Computed values

| Compound | Space group | Method | Remark | Result |
|---|---|---|---|---|
| GaCd2CuSe4 | I-42m | r²SCAN with spin–orbit coupling | The undoped crystal's own electrons and holes change the coefficient by 10 μV/K or more up to 10¹⁸ per cm³ at 600 K and up to 10¹⁹ at 900 K, and the second set's often at heavier doping and lower temperature too. Those values, of which some even have their sign reversed, hang on the gap, and on giving electrons and holes the same relaxation time. r2SCAN usually makes a gap too narrow. HSE06 gives these bands a gap of 1.29 eV | intrinsic carrier conc. (T = 300 K) 9.7e+13 per cm³; intrinsic carrier conc. (T = 600 K) 8e+16 per cm³; intrinsic carrier conc. (T = 900 K) 1.1e+18 per cm³ |
| Ga2SrTe4 | Cccm | HSE06 with spin–orbit coupling | - | intrinsic carrier conc. (T = 600 K) 5.7e+15 per cm³; intrinsic carrier conc. (T = 900 K) 1.9e+17 per cm³ |
| SnSc2Te4 | C2/m | r²SCAN with spin–orbit coupling | The undoped crystal's own electrons and holes change the coefficient by 10 μV/K or more up to 10¹⁹ per cm³ at 300 K, up to 10²⁰ at 600 K and up to 10²⁰ at 900 K, and the second set's often at heavier doping and lower temperature too. Those values, of which some even have their sign reversed, hang on the gap, and on giving electrons and holes the same relaxation time. r2SCAN usually makes a gap too narrow. HSE06 gives these bands a gap of 0.27 eV | intrinsic carrier conc. (T = 300 K) 6.8e+18 per cm³; intrinsic carrier conc. (T = 600 K) 2.8e+19 per cm³; intrinsic carrier conc. (T = 900 K) 6.4e+19 per cm³ |
| SnBeAg2S4 | I-42m | HSE06 with spin–orbit coupling | - | intrinsic carrier conc. (T = 900 K) 9e+15 per cm³ |
| LaCoC2 | Cc | r²SCAN with spin–orbit coupling | The undoped crystal's own electrons and holes change the coefficient by 10 μV/K or more up to 10²⁰ per cm³ at 300 K, up to 10²¹ at 600 K and up to 10²¹ at 900 K, and the second set's often at heavier doping and lower temperature too. Those values, of which some even have their sign reversed, hang on the gap, and on giving electrons and holes the same relaxation time. r2SCAN usually makes a gap too narrow. HSE06 gives these bands a gap of 0.31 eV | intrinsic carrier conc. (T = 300 K) 7.1e+19 per cm³; intrinsic carrier conc. (T = 600 K) 2.4e+20 per cm³; intrinsic carrier conc. (T = 900 K) 4.9e+20 per cm³ |
| SnSiP3 | Pnma | HSE06 with spin–orbit coupling | - | intrinsic carrier conc. (T = 300 K) 1.9e+21 per cm³; intrinsic carrier conc. (T = 600 K) 1.9e+21 per cm³; intrinsic carrier conc. (T = 900 K) 1.9e+21 per cm³ |
| ZnCaSrAsP | Cmc21 | r²SCAN with spin–orbit coupling | The undoped crystal's own electrons and holes change the coefficient by 10 μV/K or more up to 10¹⁸ per cm³ at 900 K, and the second set's often at heavier doping and lower temperature too. Those values hang on the gap, and on giving electrons and holes the same relaxation time. r2SCAN usually makes a gap too narrow. HSE06 gives these bands a gap of 1.39 eV | intrinsic carrier conc. (T = 600 K) 8.5e+14 per cm³; intrinsic carrier conc. (T = 900 K) 6.2e+16 per cm³ |
| LaPS | Pnma | r²SCAN with spin–orbit coupling | The undoped crystal's own electrons and holes change the coefficient by 10 μV/K or more up to 10¹⁹ per cm³ at 600 K and up to 10²⁰ at 900 K, and the second set's often at heavier doping and lower temperature too. Those values, of which some even have their sign reversed, hang on the gap, and on giving electrons and holes the same relaxation time. r2SCAN usually makes a gap too narrow. HSE06 gives these bands a gap of 0.73 eV | intrinsic carrier conc. (T = 300 K) 2.7e+15 per cm³; intrinsic carrier conc. (T = 600 K) 7.8e+17 per cm³; intrinsic carrier conc. (T = 900 K) 6.6e+18 per cm³ |
| Bi2InS4F | C2/m | r²SCAN with spin–orbit coupling | - | intrinsic carrier conc. (T = 900 K) 6.6e+15 per cm³ |
| InMgCuTe3 | Cm | HSE06 with spin–orbit coupling | - | intrinsic carrier conc. (T = 600 K) 8.7e+13 per cm³; intrinsic carrier conc. (T = 900 K) 1.3e+16 per cm³ |
| Cd2MgTe3 | Cc | r²SCAN with spin–orbit coupling | - | intrinsic carrier conc. (T = 900 K) 1.3e+15 per cm³ |
| BeCd4Te5 | I-4 | r²SCAN with spin–orbit coupling | - | intrinsic carrier conc. (T = 900 K) 3.9e+15 per cm³ |
| PtBa5Se4 | I4/mmm | r²SCAN with spin–orbit coupling | The undoped crystal's own electrons and holes change the coefficient by 10 μV/K or more up to 10¹⁸ per cm³ at 900 K, and the second set's often at heavier doping and lower temperature too. Those values hang on the gap, and on giving electrons and holes the same relaxation time. r2SCAN usually makes a gap too narrow. HSE06 gives these bands a gap of 1.75 eV | intrinsic carrier conc. (T = 900 K) 3.6e+16 per cm³ |
| ZrZnBa2S5 | Cmc21 | HSE06 with spin–orbit coupling | - | intrinsic carrier conc. (T = 900 K) 2.5e+15 per cm³ |
| BiPr2N | P4/nmm | r²SCAN with spin–orbit coupling | The undoped crystal's own electrons and holes change the coefficient by 10 μV/K or more up to 10²⁰ per cm³ at 300 K, up to 10²¹ at 600 K and up to 10²¹ at 900 K, and the second set's often at heavier doping and lower temperature too. Those values, of which some even have their sign reversed, hang on the overlap, and on giving electrons and holes the same relaxation time. r2SCAN can close a real gap. In the DFT code and without spin-orbit coupling, HSE06 gives these bands no gap | intrinsic carrier conc. (T = 300 K) 1.8e+20 per cm³; intrinsic carrier conc. (T = 600 K) 2.3e+20 per cm³; intrinsic carrier conc. (T = 900 K) 2.9e+20 per cm³ |
| Ga4CdAs4S | R3m | r²SCAN with spin–orbit coupling | The undoped crystal's own electrons and holes change the coefficient by 10 μV/K or more up to 10¹⁸ per cm³ at 900 K, and the second set's often at heavier doping and lower temperature too. Those values hang on the gap, and on giving electrons and holes the same relaxation time. r2SCAN usually makes a gap too narrow. HSE06 gives these bands a gap of 1.17 eV | intrinsic carrier conc. (T = 600 K) 3.4e+15 per cm³; intrinsic carrier conc. (T = 900 K) 8.9e+16 per cm³ |
| Mg3Ta6O11 | P-3m1 | r²SCAN with spin–orbit coupling | The undoped crystal's own electrons and holes change the coefficient by 10 μV/K or more up to 10¹⁹ per cm³ at 600 K and up to 10²⁰ at 900 K, and the second set's often at heavier doping and lower temperature too. Those values, of which some even have their sign reversed, hang on the gap, and on giving electrons and holes the same relaxation time. r2SCAN usually makes a gap too narrow. HSE06 gives these bands a gap of 1.17 eV | intrinsic carrier conc. (T = 300 K) 4.7e+15 per cm³; intrinsic carrier conc. (T = 600 K) 2e+18 per cm³; intrinsic carrier conc. (T = 900 K) 2e+19 per cm³ |
| TmP5 | P21/m | HSE06 | - | intrinsic carrier conc. (T = 600 K) 5.4e+16 per cm³; intrinsic carrier conc. (T = 900 K) 1e+18 per cm³ |
| PbAgNd | P63mc | r²SCAN with spin–orbit coupling | The undoped crystal's own electrons and holes change the coefficient by 10 μV/K or more up to 10²⁰ per cm³ at 300 K, up to 10²⁰ at 600 K and up to 10²⁰ at 900 K, and the second set's often at heavier doping and lower temperature too. Those values, of which some even have their sign reversed, hang on the overlap, and on giving electrons and holes the same relaxation time. r2SCAN can close a real gap. In the DFT code and without spin-orbit coupling, HSE06 gives these bands no gap | intrinsic carrier conc. (T = 300 K) 2.5e+20 per cm³; intrinsic carrier conc. (T = 600 K) 2.9e+20 per cm³; intrinsic carrier conc. (T = 900 K) 3.5e+20 per cm³ |
| ordered MgSnAs1.5P0.5 | C2 | HSE06 with spin–orbit coupling | - | intrinsic carrier conc. (T = 900 K) 2.1e+15 per cm³ |
| WO3 | Pbcm | r²SCAN with spin–orbit coupling | - | intrinsic carrier conc. (T = 900 K) 1e+16 per cm³ |
| Ca3CrN4 | Pnma | r²SCAN with spin–orbit coupling | - | intrinsic carrier conc. (T = 900 K) 5.8e+15 per cm³ |
| antiperovskite SnSr3O | - | HSE06 with spin–orbit coupling | - | intrinsic carrier conc. (T = 300 K) 9.2e+17 per cm³; intrinsic carrier conc. (T = 600 K) 4.1e+18 per cm³; intrinsic carrier conc. (T = 900 K) 1.1e+19 per cm³ |
| BiCaO3 | P21/c | r²SCAN with spin–orbit coupling | The undoped crystal's own electrons and holes change the coefficient by 10 μV/K or more up to 10¹⁹ per cm³ at 900 K, and the second set's often at heavier doping and lower temperature too. Those values hang on the gap, and on giving electrons and holes the same relaxation time. r2SCAN usually makes a gap too narrow. HSE06 gives these bands a gap of 1.44 eV | intrinsic carrier conc. (T = 600 K) 1.9e+16 per cm³; intrinsic carrier conc. (T = 900 K) 7.4e+17 per cm³ |